According to PBEsol on r²SCAN geometries, Ti-for-Zr substitution in amorphous Zr41Si11N48 (averaged over sites) (remark: not checked against measurements; a learned potential made the glass; sites were chosen for an easy hop of the host's atom) has a binding energy to a neighbouring Zr vacancy (positive if they attract) of -0.16 eV, a barrier to hop into a neighbouring Zr vacancy of 1.83 eV and an activation energy of the vacancy hop relative to Zr's own (barrier difference less binding) of -0.04 eV.
According to PBEsol on r²SCAN geometries, Ti-for-Zr substitution in amorphous Cu50Zr50 (averaged over sites) (remark: not checked against measurements; a learned potential made the glass; only 1 site gave a value; sites were chosen for an easy hop of the host's atom) has a binding energy to a neighbouring Zr vacancy (positive if they attract) of -0.28 eV.